Simulation summary

r2SCAN+rVV10 predicts that La-doped wurtzite GaN with La on 8.33% of cation sites ((0001) film at -2% biaxial strain, one quasi-random Ga44La4N48 cell, uniform polarization reversal through the layered hexagonal structure) has a cell volume per cation at the saddle point of 25.56 Å³, a c/a ratio at the transition state of 1.830 and a computed band gap (at the transition state) of 1.48 eV.
PBEsol + spin-orbit coupling + Boltzmann transport gives face-centered cubic Ir(110) with randomly deposited, annealed O at an areal density of 8.0 atoms/nm² (mean of 2 samples, 125 Å² surface cell) (remark: the same calculation in r2SCAN missed its lab check) a drift-momentum loss fraction 1 − p on electron scattering (specular = 0) of 0.570, a Δρ·d per surface, thick-film limit, averaged over current directions of 4.19 μΩ cm nm, a Δρ·d per surface, thick-film limit, I ∥ [1-10] of 3.26 μΩ cm nm and a Δρ·d per surface, thick-film limit, I ∥ [001] of 5.13 μΩ cm nm.
r2SCAN-D4//ωB97X-D3(BJ) predicts that dissociative electron attachment to gas-phase TaCl4Br yielding Cl⁻ and TaCl3Br (remark: not checked against measurements) has a thermochemical threshold Eth(0 K) of 0.18 eV.
DFT-r2SCAN predicts that an O atom (bonded to 4 In; 2.88 Å from the defect) at interstitial H (charge +1; as a hydroxyl; nearest metals In at 2.6 Å, In at 2.6 Å, In at 2.7 Å, In at 3.1 Å and In at 3.3 Å) in glassy In2O3 (remark: not checked against measurements; a learned potential made the glass; without the cell's charged background, about 0.2 eV higher per unit of positive charge; with the core hole its sign may differ) has a ΔEB(O 1s, initial state) with respect to the pristine-film O average of 0.59 eV and an O 1s binding energy shift without final-state effects, relative to the same atom in the absence of the defect of 0.26 eV.
r2SCAN+rVV10 predicts that BCl3 adsorbed on diamond(100)-(2×1), with one H on each dimer atom (coverage 0.99 per nm², intact) (remark: not checked against measurements) has an E_slab+ads − E_slab − E_ads,free of -0.33 eV.
r2SCAN-D4//ωB97X-D3(BJ) predicts that MoF4Cl⁻ formation by electron attachment to gas-phase MoF5Cl with loss of a neutral fluorine atom (remark: not checked against measurements) has a thermochemical threshold Eth(0 K) of 0.65 eV.
r2SCAN+rVV10//rev-vdW-DF2 predicts that an adlayer of Cp on Al-terminated Al3Ti(110) (1.4 nm² cell) (remark: not checked against measurements; the surface itself rearranges; a forced packing, past saturation) has a ΔEf per adsorbate at 6.4 nm^-2 vs. CH4(g) and H2(g), mean of 7.42 eV.
harmonic transition-state theory on RPBE//rev-vdW-DF2 gives the splitting of adsorbed CO into C and O adatoms on N/Ti-terminated TiN(100) a log10(kf/s⁻¹) at 200 °C of -7.8, a log10(kf/s⁻¹) at 300 °C of -4.5, a log10(kf/s⁻¹) at 400 °C of -2.1, a 300 °C reverse rate constant per site at unit coverages, log10(k/s⁻¹) of 2.9 and a log10 of the reactive sticking coefficient at 300 °C of -16.0.
LAK predicts that orthorhombic LiIr3 (space group No. 44) (r2SCAN structure, axes a < c < b) has a ballistic-limit conductance per cross-sectional area, current crossing the (111) plane of 1.08 ×10¹⁵ S/m².
r2SCAN+rVV10 gives hydroxylated m-HfO2(001) (7.6 bridging OH nm⁻²) after exchange of 1.9 OH nm⁻² for Cl (1.05 nm² cell) (remark: from a provisional projection) a mean Cl-Hf ICOHP for added Cl bonded to 1 Hf of -4.19 eV and an average covalent bond order ICOBI between Cl and Hf for newly added Cl bonded to 1 Hf of 0.66.
HSE06 ΔSCF on r2SCAN+rVV10 geometries predicts that a Zr atom (in C11H24N3Zr; bonded to 3 N and 5 C, and to O of the surface) of reacted ZrCp(NMe2)3 (turned into C11H24N3Zr (with H from the slab, on O)) on Si(100)-(2×1), with one OH and one H on each dimer, and every OH on the same side of the row (coverage 0.85 per nm²) (remark: its lab check passed, but had no case like this; its calibration, in a metal, may not carry over; other products may be lower; less sure, as electrons probably drifted into a level that the hole pulls down; less sure for a transition metal in a compound) has a Zr 3d5/2 binding energy (referenced to the vacuum level of the adsorbate-free surface, calibrated to one measured line) of 185.38 eV.
r2SCAN on rescaled PBEsol geometries predicts that a freestanding 2.99-nm-thick (110)-oriented thin film of cubic CoAl (space group No. 221) (15 atomic layers, 300 K, current along [1-10]) (remark: not checked against measurements) has a Sharvin conductance per unit width with EF shifted by -0.2 eV of 13.7 G₀/nm, a Sharvin conductance per unit width with EF shifted by -0.1 eV of 13.7 G₀/nm, a Sharvin conductance per unit width with EF shifted by +0.1 eV of 14.2 G₀/nm and a Sharvin conductance per unit width with EF shifted by +0.2 eV of 17.8 G₀/nm.